A surface Hf atom (bonded to 6 O, and to F of the adsorbate; 2.0 Å below the adsorbate-free surface's top heavy atom) beside reacted HF (split into F (on Hf) and H (on O)) on surface-hydroxylated m-HfO2(-111) (2.3 OH_t and 2.3 OH_br per nm²) (areal coverage of 0.76 per square nanometer) was studied in r2SCAN on r2SCAN+rVV10 geometries (remark: other products may be lower), where its ground-state QTAIM charge of Hf equals 2.67 e and its Bader charge of Hf with the core hole (hole charge included) equals 2.83 e.